ZrV4Se10 (space group P-3m1, #164)
functional: rVV10
frequency of the lowest Γ-point optical mode (negative values denote imaginary frequencies): 17.55 cm-1

HfZrTiSe6 (space group Cm, #8), uniaxial strain ∥ [100]: -1%
functional: HSE06+D3
longest Zr–neighbour distance in the first coordination sphere: 2.684 angstrom
avg. transverse strain εT: 0.189 %

In7P2AsSb4 (space group R3m, #160)
functional: PET-OMAD-S (machine-learned potential)
C44: 17.93 GPa
Poisson's ratio (Hill): 0.306
estimated Vickers hardness (empirical correlation): 3.139 GPa
polycrystalline P-wave velocity: 3.681 km s⁻¹
vt (polycrystal): 1.948 km s⁻¹
θD^el: 206.6 K

CdCl2, freestanding sheet
functional: DFT-LDA
conduction-band effective mass: 1.35 mₑ